DFT results

We ran PBEsol on yttrium on the indium site in wurtzite InN (charge state q = 0) (remark: the host's gap nearly or wholly closes in this functional) and found that its on-site force constant of Y (softest direction) is 14.5 eV/Å², its on-site force constant of Y (intermediate direction) is 16.5 eV/Å² and its on-site force constant of Y (stiffest direction) is 16.5 eV/Å².